Within DFT (PBE), neutral O in an interstitial position (O(i)) in Fe3N (P6322) (24-atom simulation cell) is found to have an electronic density of states near the Fermi level (within about 0.4 eV) of 0.888 states/eV per atom, a spin polarization near the Fermi level of -35.96 %, a total spin magnetic moment of the cell of 36.63 μ_B and a maximum atom-resolved spin moment of 2.315 μ_B. A Ga-on-Pb substitution (Ga(Pb)) in PbSi5 (P3m1) (site fraction 1/4) was studied in DFT (PBE), where its electronic density of states near the Fermi level (within about 0.4 eV) equals 0.110 states/eV per atom. A Sb-on-Se substitution (Sb(Se)) in hexagonal FeSe (site fraction 1/16) was studied in LAK, where its electronic density of states near the Fermi level (within about 0.4 eV) equals 0.822 states/eV per atom, its spin polarization near the Fermi level equals -41.71 %, its total spin magnetic moment of the cell equals 51.63 μ_B and its maximum atom-resolved spin moment equals 3.230 μ_B. Within r2SCAN meta-GGA, MnSb (P63/mmc) is found to have an electronic density of states near the Fermi level (within about 0.4 eV) of 0.405 states/eV per atom, a spin polarization near the Fermi level of 9.57 % and a maximum atom-resolved spin moment of 3.907 μ_B. Experiment gives it an ordered moment of 3.3 μB (powder, for Mn, 293 K, form factor extrapolated to H = 0, neutron diffraction).